Simulation summary

formula  symmetry  system  method  result
B-V2O5  C2/c  +4.5% biaxial strain in the (010) plane  DFT (PBEsol)  energy difference ΔE with respect to the unstrained lattice 31.74 meV atom⁻¹; mean in-plane stress (negative in compression) 10.55 GPa
ordered SrSn2Sb1.5As0.5  Cm  -  hybrid DFT (HSE06)  average volume per atom 31 Å^3/atom